## tetragonal Cu4 Ga1 Sn3 Sr2 in P-4m2, no. 115, neutral Cu vacancy defect (Vac(Cu)) (site 1 of 3), simulation box of 30 atoms
HSE06 results
density of states within about 0.4 eV of the Fermi energy: 0.382 states/eV per atom

## tetragonal Mg1 Pd1 Pt4 Sb1 in P4/mmm, no. 123, neutral antisite Sb on the Pt sublattice (Sb(Pt)), 28-atom supercell, referenced to the pure elements
r²SCAN results
E_f: 1.01 eV

## CrNi6Sb in P4/mmm, neutral H interstitial, 32-atom cell
r²SCAN results
density of states within about 0.4 eV of the Fermi energy: 0.920 states/eV per atom
spin polarisation in the vicinity of the Fermi level: 31.60 %
net magnetic moment of the simulation cell (spin only): 12.06 μ_B
maximum spin magnetic moment on a single atom: 2.653 μ_B

## rhombohedral Ca1 H2 N2 Sr3 in R-3m, no. 166
PET-OMAD-S (machine-learned potential) results
transverse wave speed cT in a polycrystalline solid: 2.947 km s⁻¹
Debye temperature ΘD from the average sound velocity: 368.4 K

## monoclinic Li3 Na1 O8 Ru4 in C2/m, no. 12
r²SCAN results
ΔHf: -1.38 eV atom⁻¹

## Mo2C in P-31m, O substituting for C (site 2 of 2), 1 in 9
r²SCAN results
unit-cell parameter a: 5.220 Å
c: 4.756 Å
⟨d⟩ from the doped site to its 6 NNs: 2.156 Å
ΔV_atom/V_atom: 0.228 %

## trigonal Co1 Ir1 (10-11) in P-3m1, no. 164, slab thickness = 4.4 Å
HISS results
density of states within about 0.2 eV of the Fermi energy: 0.404 states/eV per atom
spin polarisation in the vicinity of the Fermi level: 17.04 %
maximum spin magnetic moment on a single atom: 2.281 μ_B

## beta-MoSi2 in P6222, Fe substituting for Mo, 1 in 9
PBEsol+SOC results
net magnetic moment of the simulation cell (spin only): 1.937 μ_B
maximum spin magnetic moment on a single atom: 1.485 μ_B
maximum on-site orbital magnetic moment (absolute value): 0.004 μ_B

## tetragonal Co4 Cu3 Hf8 Rh1 in I4/mmm, no. 139
r²SCAN results
volume: 16.3 A^3/atom

## monoclinic Ga1 In3 N6 Sc2 in Pm, no. 6, neutral N vacancy defect (Vac(N)) (next to 5 In and 1 Sc), 24-atom supercell, referenced to the pure elements
PET-OMat-S (machine-learned potential) results
E_f: 1.27 eV

## CaLa3Se4 in Cmmm, S substituting for Se (next to 2 Ca and 4 La), 1 in 16
PET-OMAD-S (machine-learned potential) results
substitution energy E_sub: -0.35 eV

## Rb2GeClI3 in Immm
r²SCAN results
Debye temperature ΘD from the average sound velocity: 130.4 K

## orthorhombic As1 Cr1 Se1 in Pca21, no. 29, neutral Cr vacancy defect (Vac(Cr)), simulation box of 24 atoms
r²SCAN results
mean outward relaxation of the nearest neighbours around the defect: 0.159 Å
max. displacement of host atoms: 0.359 Å

## orthorhombic nickel bismuthide (NiBi) in Cmcm, no. 63, (100) face, slab thickness = 5.5 Å
HSE03+SOC results
remark: doubtful: it includes the strain energy of another functional's geometry
γ_surf: 0.64 J/m^2

## monoclinic Co4 Mo1 Nb3 Si4 in Pm, no. 6
PBEsol results
density of states within about 0.4 eV of the Fermi energy: 0.586 states/eV per atom
formation energy referenced to the Pnma phases of NbCoSi and MoCoSi: -1.483 meV per atom

## cubic Cu1 Pt7 in Fm-3m, no. 225, Fe substitutional on Pt (Fe(Pt)) (next to 12 Pt), 1 out of 28
HSE12 results
remark: doubtful
net magnetic moment of the simulation cell (spin only): 15.53 μ_B

## Sc2GeTe in R3m, Se substituting for Te, 1 in 7
HSE06 results
remark: doubtful: it includes the strain energy of another functional's geometry
substitution energy E_sub: -0.59 eV

## trigonal B1 In1 P2 (11-20) in P3m1, no. 156, slab thickness = 7.2 Å
r²SCAN results
E_vac − E_VBM: 5.20 eV

## Pd13Al9 in P-3m1, Pt substituting for Pd (site 1 of 4), 1 in 26
HISS results
density of states within about 0.4 eV of the Fermi energy: 0.221 states/eV per atom

## monoclinic Ba1 Ga1 Li1 P2 in C2/m, no. 12
r²SCAN+D3(BJ)-ATM results
calculated electronic band gap: 0.84 eV

## MgMn2O8, W substituting for Mn in a sheet, 1 in 6
r²SCAN+rVV10 results
remark: doubtful: it includes the strain energy of another functional's geometry
substitution energy E_sub: -2.05 eV

## monoclinic Ba5 Mg1 (110) in C2/m, no. 12, slab thickness = 8.3 Å
HSE06 results
calculated electronic band gap: 0.00 eV

## ZrTi2PdO in I4/mcm, C substituting for O, 1 in 6
PBEsol results
substitution energy E_sub: 3.61 eV

## orthorhombic Ge1 Mn2 Nb1 in Ama2, no. 40
PET-OMat-S (machine-learned potential) results
transverse wave speed cT in a polycrystalline solid: 2.596 km s⁻¹
Debye temperature ΘD from the average sound velocity: 360.0 K

## orthorhombic Si1 Ta1 V1 (001) in Pnma, no. 62, slab thickness = 3.9 Å
LDA results
density of states within about 0.2 eV of the Fermi energy: 0.831 states/eV per atom

## tetragonal Au2 Rh1 Y1 in I-4m2, no. 119
HSE06 results
remark: doubtful: it includes the strain energy of another functional's geometry
ΔHf: -0.71 eV atom⁻¹

## monoclinic Al9 Ni2 in P21/c, no. 14
LDA results
density of states within about 0.4 eV of the Fermi energy: 0.330 states/eV per atom

## Cl6 Cu2 Te1, 2D slab
HSE12s results
E_vac − E_VBM: 7.14 eV

## α-cristobalite GeO2 in P41212, P substituting for O, 1 in 16
HSE06 results
c: 7.292 Å
⟨d⟩ from the doped site to its 2 NNs: 2.280 Å
ΔV_atom/V_atom: 5.870 %

## CaGa2Al in Pnma, (001) surface, 11.2 Å film
BEEF-vdW results
work function Φ: 3.88 eV

## tetragonal Mg1 Pd4 Si3 Sr2 in P-4m2, no. 115, neutral Si self-interstitial (Si(i)), 40-atom supercell, referenced to the pure elements
PBEsol results
E_f: 1.19 eV

## TiMo2Al2 in P4/mbm, (100) surface, 13.5 Å film
r²SCAN results
calculated electronic band gap: 0.00 eV